According to LAK on r²SCAN geometries, an In atom (bonded to 6 O at 2.13 to 2.46 Å) in amorphous In-Zn mixed oxide with a molar In-to-Zn ratio of 5:1 (quenched sample no. 7, free of defects) (remark: such values missed their lab check, which had only other elements; a learned potential made the glass) has a quadrupole coupling C_Q of ¹¹⁵In of 187 MHz.